Calculated properties

* a Si vacancy near the interface of SiO2 on Si0.75Ge0.25(110) strained to Si, 2.9 Å into the Si0.75Ge0.25 from interface 1, at a site bonded to 2 Ge + 2 Si: HSE (remark: one site in one model; the carrier is trapped on other atoms nearby; this method missed its lab check) Fermi-contact term A_iso for Si-29, atom of highest spin density, q = -1 -270.0 MHz